First-principles data

compound & symmetry & theory & Hill shear modulus [GPa] & E$_{VRH}$ [GPa] & elastic modulus C$_{11}$ [GPa] & elastic modulus C$_{12}$ [GPa] & elastic modulus C$_{13}$ [GPa] & elastic modulus C$_{33}$ [GPa] \\
\hline
ScGaO$_3$ & R32, rhombohedral & SevenNet-l3i5 (machine-learned potential) & 74.52 & 196.6 & 310.7 & 148.5 & 116.4 & 261.3 \\